First-principles data

| Formula | System | Functional | Remark | Electric quadrupole coupling constant C_Q of the O-17 nucleus [MHz] |
|---|---|---|---|---|
| a-InGaZnO4 at a low density of 5.24 g/cm³ | O atom (bonded to 2 In, 1 Ga and 1 Zn at 1.92 to 2.18 Å), defect-free, quenched sample 7 | r²SCAN with semicore states | such values missed their lab check; a learned potential made the glass | 2.67 |